Formula	Symmetry	Case	Method	Result
Ba2Sr2Hg3Ga	Pm	2 + 2 superlattice	r2SCAN	mean distance from Sr to its 7 nearest neighbours 3.370 Å; mean distance from Ba to its 7 nearest neighbours 3.575 Å
monoclinic Sr₂CaIn₂Sb₄	C2/m	-	r2SCAN	mean distance from Sr to its 7 nearest neighbours 3.510 Å